{"compound": "T-phase (P4mm) KNbO3 (001) layer between two grounded Rh (001) contacts", "system": "17 cation planes thick, ending in NbO2, fcc Rh strained to fit the film, abrupt single-domain model, at the interface that the polarization points away from", "method": "r²SCAN+rVV10", "remark": "not checked against measurements", "interface distance d from the film's terminal cations to the electrode's first atomic layer [angstrom]": 2.10, "first-layer buckling of the electrode [angstrom]": 0.00, "net Bader charge on the half of the electrode adjacent to the interface [e/nm²]": 0.27, "average Bader charge per O atom in the film's outermost O layer [e]": -1.15, "greatest out-of-plane protrusion of the film's O atoms past its interfacial cation layer [angstrom]": 0.03}
{"compound": "one Al atom on a suspended 1H-MoS2 monolayer having a single upper-face S vacancy, with 4% biaxial tensile strain", "system": "initial adsorption site, atom arriving from below", "method": "r²SCAN+rVV10", "Al Bader charge [e]": 1.01, "local magnetic moment on the Al atom from Hirshfeld partitioning [Bohr magnetons]": 0.01, "M_tot [Bohr magnetons]": 1, "nearest-neighbour Al–S distance [angstrom]": 2.54, "nearest-neighbour Al–Mo distance [angstrom]": 3.16}
{"compound": "gas-phase dissociative ionization e⁻ + GeMe3(OAc) → GeMe2(OAc) + CH3⁺ + 2 e⁻", "method": "PBE0-D3(BJ)//ωB97X-D3(BJ)", "remark": "not checked against measurements", "thermochemical threshold E_th(0 K) [eV]": 13.38}
{"compound": "amorphous oxide with a metal composition of In:Ga:Zn = 5:1:3", "system": "O atom (bonded to 2 In and 2 Zn; 3.83 Å from the defect) at interstitial H (charge +1; as a hydroxyl; nearest metals Zn at 2.3 Å, In at 2.6 Å, In at 2.7 Å, In at 2.8 Å and In at 2.9 Å)", "method": "LAK on r²SCAN geometries", "remark": "such values missed their lab check; a learned potential made the glass", "¹⁷O quadrupole coupling constant (C_Q) [MHz]": 2.67}
{"compound": "gas-phase dissociative ionization e⁻ + GaMe(OMe) → GaMe⁺ + OCH3 + 2 e⁻", "method": "B2GP-PLYP-D3(BJ)//ωB97X-D3(BJ)", "remark": "not checked against measurements", "thermochemical threshold E_th(0 K) [eV]": 10.14}
{"compound": "CaAl4", "space_group": "I4/mmm, #139", "system": "randomly located calcium vacancy defects (V_Ca), concentration 30% on the calcium sublattice, 6.0 per 100 sites overall", "method": "LDA on PBEsol geometries", "remark": "a cell changed shape, which a film might not allow", "electronic density of states at the Fermi energy, N(E_F) [states/(eV atom)]": 0.30}
{"compound": "single Hf atom on S-deficient freestanding monolayer 1T-SnS2, one S atom removed from the top surface", "method": "RPBE on r²SCAN+rVV10 geometries", "remark": "the same calculation in r2SCAN+rVV10 missed its lab check; may not be converged; the highest hop lies on one face, not in the crossing", "energy at the penetration transition state, referenced to the free atom [eV]": -5.50, "energy at the top of the pass-through path measured from the adatom state on the pristine monolayer [eV]": 0.49}
{"compound": "SiH4/AlN(10-10) with Al–F capping on every top Al and N–H capping on every top N", "system": "associative (non-dissociative) adsorption at 1.08 nm⁻²", "method": "rev-vdW-DF2//r²SCAN+rVV10", "remark": "not checked against measurements", "energy of adsorption, negative when adsorption is favorable [eV]": -0.27}
{"compound": "pristine W(110)", "system": "reaction [C4H7O]* + Mo(NtBu)2(NMe2)2 → NMe2* + [C4H7O]Mo(NtBu)2(NMe2)* (Mo(NtBu)2(NMe2)2 = bis(tert-butylimido)bis(dimethylamido)molybdenum) at a full inhibitor layer of butanal (bound by butanal → C4H7O* + ½ H2; 4.0 per nm²), less one molecule per cell,, in-plane cell area 1.48 nm²", "method": "r²SCAN+rVV10", "remark": "not checked against measurements; an unconfirmed saddle; its electronic state is in doubt", "ΔE_TS (vs. separated reactants) [eV]": 0.91, "barrier height measured from the adsorbed state [eV]": 2.00}
{"compound": "4H-SiC(0001), with one OH on each top Si atom", "system": "reaction O-H* + MoO2Cl2 → O-MoO2Cl* + HCl (first ligand exchange), in-plane supercell area 0.98 nm²", "method": "HSE06-D3(BJ)//r²SCAN+rVV10 with a ωB97M-V cluster correction", "remark": "not checked against measurements; on the hexagonally stacked one of this polytype's two terraces", "adsorption energy of the reactant before it reacts (negative values mean binding) [eV]": -0.50, "energy change on going from the separated reactants to the separated products [eV]": -0.55, "E_rxn with the gaseous product still adsorbed, relative to the separated reactants [eV]": -0.87, "energy cost of desorbing the gaseous product from the surface [eV]": 0.32}
{"compound": "the gas-phase dissociation InMe(NEtMe) → InMe + NEtMe", "method": "r²SCAN-D4//ωB97X-D3(BJ)", "remark": "not checked against measurements", "bond dissociation energy (BDE) at 0 K [eV]": 1.07}
{"compound": "amorphous Al2O3 with 7.2 OH per nm²", "system": "reaction MoCl5 → MoCl4* + Cl* at a full inhibitor layer of benzotriazole (bound by benzotriazole + OH* → C6H4N3* + H2O; 3.6 per nm²), less one molecule per cell,, 1.11 nm² cell", "method": "optB88-vdW//r²SCAN+rVV10", "remark": "not checked against measurements; an unconfirmed saddle; one patch of a glass that a learned potential made; the slab has a lower form", "ΔE_TS (vs. separated reactants) [eV]": -0.65, "barrier height measured from the adsorbed state [eV]": 0.99, "inhibitor-induced shift in transition-state energy (inhibited minus uninhibited surface, each at its best site) [eV]": 0.93}
{"compound": "reaction [MoCl3(OH)(H2O)2] + Cl⁻ + H⁺ ⇌ [MoCl4(H2O)2] + H2O in aqueous solution", "method": "r²SCAN-D4/SMD//B3LYP-D4 with no outer waters and a literature proton hydration energy", "remark": "not checked against measurements, and ωB97M-V/SMD's mean absolute error on binding constants is 8.1 log units", "logarithm of the equilibrium constant (log_10 K) at 25 °C": 2.0}
{"compound": "electron-impact fragmentation of TaFCl gas into the cation TaF⁺ and the atomic anion Cl⁻", "method": "r²SCAN-D4//ωB97X-D3(BJ)", "remark": "not checked against measurements; a ground state's spin is unsure", "thermochemical threshold E_th(0 K) [eV]": 9.16}
{"compound": "C* on Si-terminated Mo3Si(110) (* = surface-bound atom)", "method": "optB88-vdW//rev-vdW-DF2", "remark": "the same calculation in rev-vdW-DF2 missed its lab check", "E_f (vs. CH4(g), H2(g)) [eV]": 2.44}
{"compound": "NaTl-type GaLi", "system": "r2SCAN lattice parameters and atomic positions", "method": "LAK + Boltzmann transport with a constant relaxation time", "remark": "the same calculation in r2SCAN missed its lab check on Hall coefficients for a constant mean free path; may not be converged", "ordinary R_H (295 K, B → 0) [×10⁻¹⁰ m³/C]": 82.9}
{"compound": "In-Zn-O in the amorphous phase (In:Zn at. ratio 5:1)", "system": "In atom (bonded to 5 O at 2.04 to 2.32 Å), non-defective cell, melt-quench realization 2", "method": "r²SCAN", "remark": "such values missed their lab check, which had only other elements; a learned potential made the glass", "C_Q(¹¹⁵In) [MHz]": 161, "EFG tensor asymmetry": 0.43}
{"compound": "Ti + Ga system (two neutral atoms in free space)", "system": "lowest electronic state found, relative to the separated-atom limit", "method": "scalar-relativistic LDA", "remark": "not checked against measurements", "E_int at R = 1.2 Å [eV]": 37.12, "E_int at R = 1.3 Å [eV]": 23.50, "E_int at R = 1.4 Å [eV]": 14.86, "E_int at R = 1.5 Å [eV]": 9.032, "E_int at R = 1.6 Å [eV]": 5.186, "E_int at R = 1.8 Å [eV]": 1.026}
{"compound": "gaseous PCl2(NCO)⁻", "system": "doublet, anion of: dichloro(isocyanato)phosphine", "method": "ωB97X-D3(BJ)", "maximum Hirshfeld atomic spin population for Cl": 0.07, "Hirshfeld spin population on the isocyanato ligand": 0.15}
{"compound": "gaseous Sb(NH2)⁻", "system": "doublet, anion of: amidoantimony", "method": "ωB97X-D3(BJ)", "vibrational zero-point energy [eV]": 0.657}
{"compound": "gas-phase reaction Ca(OtBu)2 → Ca(OH)(OtBu) + Me2C=CH2", "method": "CCSD(T)//PBE0-D3(BJ)", "remark": "not checked against measurements", "reaction enthalpy at 298 K [kJ/mol]": 64.5}
{"compound": "gas-phase reaction Rh(MeCp)(chd) → Rh(cyclo[CH2CHCHCHCHCH]) + MeCpH", "system": "MeCpH: 1-methylcyclopentadiene, chd: 1,3-cyclohexadiene", "method": "r²SCAN+rVV10//PBE0-D3(BJ)", "remark": "not checked against measurements; a ground state's spin is unsure", "reaction enthalpy at 298 K [kJ/mol]": 366.8}
{"compound": "α-cristobalite SiO2(101) with 4.9 F per nm²", "system": "etch step (*O)3SiF + HF(g) + HF(g) → (*O)2SiF2 + *OH + HF(g) (HF breaking the Si-O back bond, with a second HF as the proton's relay), 1.63 nm² cell", "method": "r²SCAN+rVV10", "HOMO level of the slab before the etch step (E_vac = 0) [eV]": -9.39, "pre-reaction lowest unoccupied energy level of the slab with respect to vacuum [eV]": -2.33, "dipole change Δμ per cell along the outward surface normal (TS minus starting surface) [e Å]": 0.01}
{"compound": "BaTiO3 perovskite", "system": "(110) film clamped to the lattice of SrRuO3, space group Amm2", "method": "PBEsol", "remark": "not checked against measurements", "lowest zone-centre optical mode frequency (20-atom cell, LO–TO splitting neglected) [cm-1]": 105, "maximum optical phonon frequency at Γ (20-atom cell, LO–TO splitting neglected) [cm-1]": 791}